crystal  space group  system  functional  remark  surface energy per unit area [J/m^2]
hexagonal O2TiZr(11-20) slab  P-6  -  r²SCAN  -  1.8
SrCo2Ge2  I4/mmm  (001) surface, another cut, no spin  GGA-PBE  -  1.0
Yb2Th3  P-3m1  (0001) surface  r2SCAN+rVV10  -  0.9
trigonal Cu2S2Sc(0001) slab  P-3m1  -  r2SCAN+rVV10  -  0.5
hexagonal AcLi2Rh3(10-10) slab  P6/mmm  -  r²SCAN  -  1.2
RbYS2  P-3m1  (10-12) surface  r2SCAN+rVV10  -  0.6
rhombohedral CsSb4Th3(0001) slab  R-3m  same orientation, cut at a different position  r²SCAN  -  0.6
tetragonal AgAlGeSe4(100) slab  I-4  -  r2SCAN+rVV10  -  0.6
half-Heusler AuPbY(100) slab  -  -  r2SCAN+rVV10  -  1.3
cubic BaGePt(110) slab  P213  -  GGA-PBE  -  0.7
hexagonal BaCu2(11-20) slab  P6/mmm  -  GGA-PBE  -  0.6
hexagonal AlCaSi(10-13) slab  P63/mmc  -  r²SCAN  -  0.9
monoclinic LiMo2Ni7(001) slab  C2/m  without spin polarization  r²SCAN  -  0.9
tetragonal LaN2Th(105) slab  I41/amd  -  r²SCAN  -  1.1
trigonal CsPd3Te2(0001) slab  P-3m1  same orientation, cut at a different position  r2SCAN+rVV10  -  0.7
half-Heusler BiPdY(110) slab  F-43m  -  r2SCAN+rVV10  -  1.3
orthorhombic AlLa2Ru2(112) slab  Immm  -  r²SCAN  -  0.9
hexagonal BaCuP(11-20) slab  P63/mmc  -  GGA-PBE  -  0.7
ReIr2  I4/mmm  (105) surface  GGA-PBE  -  2.8
monoclinic Al3BO6(001) slab  P21  -  r²SCAN  -  0.7
tetragonal CaPbY(001) slab  I4/mmm  -  GGA-PBE  -  0.4
orthorhombic CuTe2Zn(010) slab  Pmc21  -  GGA-PBE  -  0.3
LiAlSi  F-43m  (211) surface  r2SCAN+rVV10  may be polar  1.3
LiRu2Al3  Cmmm  (110) surface, another cut  r2SCAN+rVV10  -  1.8